DFT results

LiZn2GaSe4 in I-42m by v2-sregTM -> directional harmonic mean hole mass ⟨1/mh*⟩⁻¹ 0.415 m0
Au₂CuSn intermetallic in R3m, no. 160, -0.5% biaxial strain in the (10-10) plane by SevenNet-0 (machine-learned potential) (remark: without LO-TO splitting) -> highest phonon wavenumber at q = 0 (without LO–TO splitting) 172 cm⁻¹
Cd₂Si₂PSbAs₂ in C2, no. 5 by GGA-PBEsol -> longitudinal wave speed cL in a polycrystal 4.640 km/s, polycrystalline shear wave velocity 2.502 km/s, Debye temperature (elastic) 287.1 K
Ge₂PN₃ in P2₁, no. 4 by GGA-PBEsol (remark: doubtful: it relaxed to a cell whose proportions differ from the given one's by over 8%) -> Debye temperature (elastic) 497.1 K
HgMoO4 in C2/c, +2.4% uniaxial strain along [100] by HSE06+BSE -> ground-state direct-exciton binding energy 0.550 eV, index of refraction n at a wavelength of 589 nm accounting for electron-hole attraction 2.428
Ir₃CuAl₄ intermetallic in P4/mmm, no. 123 by SevenNet-0 (machine-learned potential) -> lowest zone-center optical phonon frequency (negative if imaginary) 43.82 cm⁻¹
delafossite CuGaO₂ in R3̄m, no. 166 by MACE-MPA-0 (machine-learned potential) -> enthalpy of formation -1.47 eV atom⁻¹
scandium rhodium hydride ScRhH₆ in R3̄m, no. 166 by r²SCAN -> atomic volume 7.3 Å³/atom
Sn3Ge4C in P3m1, at 3 GPa by SevenNet-0 (machine-learned potential) (remark: doubtful: it relaxed to a cell whose proportions differ from the given one's by over 8%) -> atomic volume 22.9 Å³/atom
TiNiCoAl in F-43m, at 8 GPa by SevenNet-l3i5 (machine-learned potential) -> atomic volume 12.0 Å³/atom
Cs₂PbGeBr₆ in R3̄, no. 148, at 3 GPa by rVV10 -> calculated bandgap 0.86 eV
InSiTe₃ in P3̄1m, no. 162, -2.4% uniaxial strain along [1-100], other dimensions held by rVV10 -> lowest zone-center optical phonon frequency (negative if imaginary) 26.40 cm⁻¹
lead cadmium tin sulfide Pb₃CdSnS₅ in R3m, no. 160, +1% uniaxial strain along [0001] by r2SCAN+rVV10 -> atomic volume 24.6 Å³/atom
LaNiAuGa intermetallic in R3m, no. 160 by r²SCAN -> enthalpy of formation -0.59 eV atom⁻¹
Ru₂RhAl₃ intermetallic in Cmmm, no. 65 by rSCAN -> mean density of states in a window of roughly ±0.2 eV centred on EF 0.611 states/eV per atom
Y₃Cu₃SiGe₂ in P6̄2m, no. 189 by HSE -> atomic volume 18.6 Å³/atom
Mg4CdZnO6 in P-3m1, -2.4% uniaxial strain along [0001], other dimensions held by LDA -> calculated minimum direct band gap 2.433 eV
CaRuO4 in I41/a, +0.5% biaxial strain in the (001) plane by r²SCAN -> lowest zone-center optical phonon frequency (negative if imaginary) 70.97 cm⁻¹
VCo in Pm-3m by GGA-PBEsol (remark: without LO-TO splitting) -> highest phonon wavenumber at q = 0 (without LO–TO splitting) 204 cm⁻¹
Na₅Ga₂ intermetallic in R3̄m, no. 166, on the lattice of Na5Sn2 by r²SCAN -> mean density of states in a window of roughly ±0.2 eV centred on EF 0.464 states/eV per atom
strontium aluminum sulfide SrAl₄S₇ in C2/c, no. 15, +2% uniaxial strain along [010], other dimensions held by r²SCAN -> strain energy Es 2.096 meV per atom, axial stress under uniaxial loading (tensile positive) 1.364 GPa
Cd₄ZnS₂Se₃ in Imm2, no. 44 by HSE -> calculated bandgap 1.78 eV
hafnium zirconium titanium silicide HfZrTi₂Si₄ in Pm, no. 6 by HISS+SOC -> mean density of states in a window of roughly ±0.2 eV centred on EF 0.136 states/eV per atom
cadmium mercury beryllium sulfide Cd₂HgBe₂S₅ in R3m, no. 160 by r²SCAN -> effective mass of electrons 0.22 m0
Ti4Mn in I4/m by GGA-PBEsol -> atomic volume 15.1 Å³/atom
barium copper arsenide BaCuAs₂ in Cmcm, no. 63, -1.5% biaxial strain in the (001) plane, other dimensions held by HSE -> calculated bandgap 0.00 eV
Ag4SnSb in P4/mmm, +1% biaxial strain in the (110) plane by HSE (remark: doubtful: the k-mesh, or the interpolation on it, may be too coarse) -> atomic volume 20.6 Å³/atom
Sn₃As₂S₆ in P3̄, no. 147 by PET-OMat-S (machine-learned potential) -> atomic volume 26.1 Å³/atom
Ta₂Nb₇ intermetallic in C2/m, no. 12, -2% biaxial strain in the (100) plane by GGA-PBEsol -> mean density of states in a window of roughly ±0.2 eV centred on EF 1.433 states/eV per atom, strain energy Es 7.231 meV per atom, mean in-plane stress (negative in compression) -3.152 GPa
rocksalt ZrN, -3% uniaxial strain along [111] by HSE -> mean density of states in a window of roughly ±0.2 eV centred on EF 0.264 states/eV per atom, average Fermi velocity 12.21 10⁵ m/s
indium aluminum arsenide In₅AlAs₆ in R3, no. 146 by SevenNet-0 (machine-learned potential) (remark: without LO-TO splitting) -> highest phonon wavenumber at q = 0 (without LO–TO splitting) 281 cm⁻¹
Ta₅W₂ intermetallic in R3̄m, no. 166 by vdW-DF-cx -> calculated bandgap 0.00 eV